Simulation summary

| formula | space group | system | method | remark | result |
|---|---|---|---|---|---|
| ordered AgZnIn0.5Ga0.5S3 | No. 1 | - | PET-OMAD-S (machine-learned potential) | - | volume 21 Å³ per atom |
| Sc3Zn4Al2 intermetallic | No. 12 | - | PET-OMAD-S (machine-learned potential) | - | bulk modulus 81 GPa |
| ordered Ga0.5Al0.5As0.5Sb0.5 | No. 25 | - | mTASK | - | calculated smallest direct gap 1.429 eV |
| nickel(II) perrhenate | No. 164 | neutral Ni_Re center, vs. pure elements, 33 atoms/cell | HSE06 | doubtful: it includes the strain energy of another functional's geometry | formation energy 10.8 eV |
| BiScTe3 | R3m | sheet, 2 layers | mTASK | doubtful | electron affinity 5.0 eV |
| copper cadmium gallium telluride CuCd2GaTe4 | No. 121 | Zn_Cd center, 1 of 8 replaced | DSH | - | calculated widest gap near the Fermi level 1.652 eV; calculated gap between filled and empty levels 1.652 eV |
| Ta6VFe intermetallic | No. 139 | (100) slab, 6.7 Å thick film | HSE06 | - | work function 4.8 eV |
| Sr6Zn5Al intermetallic | No. 65 | - | HSE06 | doubtful: it includes the strain energy of another functional's geometry | formation energy -0.1 eV per atom |